Calculated properties

According to revPBE+D3, the (10-10) surface of wurtzite GaP in P63mc (10.1 Å film) (remark: doubtful: it includes the strain energy of another functional's geometry) has a surface energy of 0.91 J/m2. Experiment gives GaP (F-43m) a surface energy of 2.6 J/m² (single crystal, (100) face, indentation bend fracture).
According to TPSS, monoclinic TiSn3S4Te3Se in Cm has a density of states within about 0.4 eV of the Fermi level of 0.351 states/eV per atom.
At the PBEsol level, NbMoS4 in Cm (remark: doubtful: it includes the strain energy of another functional's geometry) shows a formation energy of -1.12 eV/atom.
According to RPBE, a two-dimensional crystal of TiCl3 has a largest spin moment on one atom of 0.888 μB.
According to PBE, K4SeS in P4/mmm has an elastic Debye temperature of 210.8 K.
At the PBE level, a bismuth-for-selenium substitution (next to 1 Mo and 2 W) in a sheet of WMoS2Se2 (1/12 substitution) shows a theoretical widest gap near the Fermi level of 1.115 eV and a theoretical gap between filled and empty levels of 0.087 eV.
According to PBE+D3(BJ), the neutral selenium vacancy in trigonal WMoS3Se in P3m1 (relative to the pure elements, supercell of 24 atoms) has a formation energy of 2.75 eV.
According to PBE, the trigonal In3Al3SbP2As3(10-10) surface in P31m (film 18.6 angstroms in thickness) (remark: doubtful: it includes the strain energy of another functional's geometry) has a surface energy of 0.52 J/m2.
At the PBEsol level, triclinic SnPbSi3Ge5 in P1 shows a volume of 24.2 Å³/atom.
At the AM05 level, Li2BiAsO6 in R3 (remark: doubtful: it includes the strain energy of another functional's geometry) shows a formation energy of -1.34 eV/atom.
According to PBE, the orthorhombic TiNbO4(100) surface in Cmmm (film 9.9 angstroms in thickness) (remark: doubtful: it includes the strain energy of another functional's geometry) has a surface energy of 0.75 J/m2.
According to PBEsol, the cubic CaSO4(110) surface in F-43m (film 6.0 angstroms in thickness) has a surface energy of 0.18 J/m2.